First-principles data

Mn3Ni3AsP2 (space group P-6) / GGA-PBEsol / electronic density of states near the Fermi level (within about 0.2 eV): 0.627 states/eV per atom / spin polarization ratio near the Fermi energy: -58.71 % / largest on-site spin moment: 2.269 μ_B
MgZnSe2 (space group Cm), under uniaxial strain of +1.2% in the [001] direction / GGA-PBE / direction-averaged hole mass mh (harmonic mean): 0.376 m0 / strain energy per atom: 0.311 meV atom⁻¹ / uniaxial stress (+ tensile, − compressive): 0.688 GPa
GeSnI4, isolated sheet, ε_biax = +1.5% in plane / PBEsol+D3 / me*: 0.26 m0
NbMo3N4 (space group P-6m2), (0001) in-plane biaxial strain of +1%, no out-of-plane cell relaxation / GGA-PBE (remark: doubtful: the average over energy may be far from the value at the Fermi level itself, and can even change the other way) / electronic density of states near the Fermi level (within about 0.4 eV): 0.468 states/eV per atom